DFT results

Compound, Symmetry, Case, Functional, Remark, Result
tricopper silicide, Fm-3m, -, r²SCAN, -, mass density 7.773 g/cm3; ⟨dNN⟩ 2.476 Å; lattice parameter a 5.718 Å; average Cu-site bond length (8 nearest neighbors) 2.476 Å
GdAgSe2, I4_1md, 3 GPa, GGA-PBEsol, -, largest on-site spin moment 6.733 μB
Sr5Bi2OS, P4/mmm, -, HSE, -, "theoretical direct gap Eg,dir 1.453 eV; arithmetic mean of the Voigt and Reuss shear moduli 28.51 GPa; modulus of elasticity (Hill average) 69.65 GPa; C11 83.59 GPa; C12 18.52 GPa; C13 21.94 GPa"
AgH2OCl, Pmma, -, TM, doubtful: it relaxed to a cell whose proportions differ from the given one's by over 8%, cell volume per atom 13.5 Å³ per atom
Ca2Ag5Al2, P4/mmm, -, PET-OMAD-S (machine-learned potential), -, bulk modulus K 65 GPa
CdMoF6, P6_3/mmc, in the unit cell of HgMoF6, GGA-PBEsol, -, theoretical band-gap energy 0.18 eV
Fe2OsB3, R32, -, PET-OMat-S (machine-learned potential), -, cell volume per atom 9.0 Å³ per atom
C14H22Cl2Cu2N4O2, P-1, 4 GPa, DD-RSH-CAM, -, theoretical band-gap energy 2.39 eV